Simulation summary

crystal & space group & case & theory & computed smallest direct gap [eV] \\
\hline
Cs4H4TeS3 & Cm & on the lattice of Rb4H4TeS3 & r2SCAN+D3(BJ) & 1.722 \\
LaGaF6 & No. 148 & - & HSE06 & 9.052 \\